## M'-lutetium tantalate, vacancy on the Lu sublattice (VLu)
r²SCAN with HSE06 band edges results
remark: further charges may be stable
300 K emission peak width (FWHM) for capture of a CBM electron by the -2 charge state: 0.75 eV

## β-Ga2O3 (space group C2/m), Ta on Ga's site, site 4i at 0.34 0 0.19
r²SCAN with HSE06 band edges results
remark: further charges may be stable
emission FWHM at 300 K for hole capture in charge state +1: 0.67 eV

## bismuth selenite (space group P2<sub>1</sub>/c), F-for-O substitution (FO), site 4e at 0.06 0.05 0.43
r²SCAN with HSE06 band edges results
emission FWHM at 300 K for hole capture in charge state 0: 0.73 eV

## gamma-gallium(II) selenide (space group R3m), vacancy on the Ga sublattice (VGa), site 3a at 0 0 0.1
r²SCAN+rVV10 with HSE06 band edges results
remark: further charges may be stable
emission FWHM at 300 K for hole capture in charge state -2: 0.30 eV

## Y<sub>4</sub>Zr<sub>3</sub>O<sub>12</sub> (space group P-1), Y on the Zr site (YZr), site 2i at 0.15 0.6 0.33
r²SCAN with HSE06 band edges results
300 K emission peak width (FWHM) for capture of a CBM electron by the 0 charge state: 0.70 eV

## stannous oxide (space group Pmn2<sub>1</sub>), C-for-O substitution (CO)
r²SCAN+rVV10 with HSE06 band edges results
300 K emission peak width (FWHM) for capture of a CBM electron by the 0 charge state: 0.34 eV

## CuBO2 (space group I-42d), Cu vacancy
r²SCAN with HSE06 band edges results
remark: further charges may be stable; Its formation energy is below zero at every Fermi level, so either the crystal takes up this defect in bulk, or a competing phase that would limit it isn't listed
300 K emission peak width (FWHM) for capture of a CBM electron by the 0 charge state: 0.61 eV

## gallium(III) nitride, Be-for-Ga substitution (BeGa)
DD-RSH-CAM results
300 K emission peak width (FWHM) for capture of a CBM electron by the 0 charge state: 0.66 eV

## Ca8AsP3I4 (space group R-3m), C on As's site
r²SCAN+rVV10 with HSE06 band edges results
300 K emission peak width (FWHM) for capture of a CBM electron by the 0 charge state: 0.37 eV

## Mg2SnGeP4 (space group I-4), Mg vacancy, site 2a at 0 0 0
r²SCAN with HSE06 band edges results
300 K emission peak width (FWHM) for capture of a CBM electron by the -1 charge state: 0.29 eV

## CaSc2TiO6 (space group R3), Nb on Ti's site
r²SCAN with HSE06 band edges results
emission FWHM at 300 K for hole capture in charge state 0: 0.66 eV

## magnesia, Li-for-Mg substitution (LiMg)
DD-RSH-CAM results
remark: further charges may be stable
300 K emission peak width (FWHM) for capture of a CBM electron by the 0 charge state: 0.81 eV